Calculated properties

With r2SCAN+rVV10, we obtain for orthorhombic Cu1 Mn3 Ni4 (No. 42) a mean density of states in a window of roughly ±0.4 eV centred on E_F of 0.567 states/eV per atom, a spin polarisation of the electronic states near the Fermi level of -40.85 % and a largest local magnetic moment (spin contribution) of 3.751 μB.
With HSEsol, we obtain for Cu2VTe2S2 (Cmm2) a mean density of states in a window of roughly ±0.4 eV centred on E_F of 0.327 states/eV per atom.
Calculations on RuSn2 (I4/mcm) with r²SCAN yield a mean density of states in a window of roughly ±0.4 eV centred on E_F of 0.598 states/eV per atom and an ω_max(Γ) of the simulation cell of 229.2 cm-1.
With optPBE-vdW, we obtain for Mn2FeCo3Si6 (C2/m) a mean density of states in a window of roughly ±0.4 eV centred on E_F of 0.532 states/eV per atom and a mixing energy relative to MnCoSi2 and FeCoSi2 in the P4/mmm structure of -3.452 meV per atom.
Calculations on rhombohedral As1 Hf1 P1 Zr1 (No. 160) with r2SCAN+SOC yield a mean density of states in a window of roughly ±0.4 eV centred on E_F of 0.197 states/eV per atom.
With PBEsol, we obtain for tetragonal P1 Zr2 (No. 129) a mean density of states in a window of roughly ±0.4 eV centred on E_F of 0.584 states/eV per atom and an ω_max(Γ) of the simulation cell of 335.1 cm-1.
Calculations on tetragonal Ag2 Ba2 Mg1 Sr1 (No. 139) with PBEsol yield a mean density of states in a window of roughly ±0.4 eV centred on E_F of 0.825 states/eV per atom, a G_Hill of 12.66 GPa, a VRH Young's modulus of 32.51 GPa, an ω_max(Γ) of the simulation cell of 155.1 cm-1, a mixing energy relative to Ba3MgAg2 and Sr3MgAg2 in the P4/mmm structure of -3.204 meV per atom and a ν_VRH of 0.284.
With PBEsol+SOC, we obtain for cubic copper(II) sulfide (No. 216) a mean density of states in a window of roughly ±0.4 eV centred on E_F of 0.740 states/eV per atom.
Calculations on monoclinic Pt1 Ru1 Si4 Ti4 (No. 12) with PBEsol yield a mean density of states in a window of roughly ±0.4 eV centred on E_F of 0.723 states/eV per atom, a G_Hill of 93.96 GPa, a VRH Young's modulus of 240.4 GPa, an ω_max(Γ) of the simulation cell of 514.4 cm-1, a mixing energy relative to Ti2RuSi2 and Ti2PtSi2 in the Immm structure of 3.772 meV per atom and a ν_VRH of 0.279.
With LDA, we obtain for rhombohedral vanadium(III) chloride (No. 167) a mean density of states in a window of roughly ±0.4 eV centred on E_F of 0.565 states/eV per atom, a spin polarisation of the electronic states near the Fermi level of 99.67 % and a largest local magnetic moment (spin contribution) of 2.141 μB.
Calculations on In2Ga4N4SbAs (C2) with r²SCAN yield a mean density of states in a window of roughly ±0.4 eV centred on E_F of 0.193 states/eV per atom and an ω_max(Γ) of the simulation cell of 713.8 cm-1.
Calculations on tetragonal In1 Ir1 Ru1 Zr1 (No. 119) with TASK yield a mean density of states in a window of roughly ±0.4 eV centred on E_F of 0.189 states/eV per atom.
With PBEsol+SOC, we obtain for orthorhombic copper stannate (No. 51) a mean density of states in a window of roughly ±0.4 eV centred on E_F of 0.437 states/eV per atom, a largest local magnetic moment (spin contribution) of 0.566 μB and a largest orbital moment magnitude on any atom of 0.064 μB.
With LDA, we obtain for monoclinic Hf3 Se6 Sn1 Te2 (No. 10) a mean density of states in a window of roughly ±0.4 eV centred on E_F of 0.214 states/eV per atom.
Calculations on orthorhombic In3 Pd3 Pt3 Sc2 Zr1 (No. 44) (ε_biax = -2% in the (100) plane) with PBEsol yield a mean density of states in a window of roughly ±0.4 eV centred on E_F of 0.509 states/eV per atom, a strain energy E_s of 10.97 meV per atom and a mean in-plane normal stress in the tension-positive convention of -5.336 GPa.
With PBEsol, we obtain for hexagonal N3 Ta2 V1 (No. 190) a mean density of states in a window of roughly ±0.4 eV centred on E_F of 0.288 states/eV per atom, a G_Hill of 183.2 GPa, a VRH Young's modulus of 460.1 GPa, an elastic stiffness constant C11 of 532.9 GPa, an elastic stiffness constant C12 of 230.9 GPa and an elastic stiffness constant C13 of 155.4 GPa.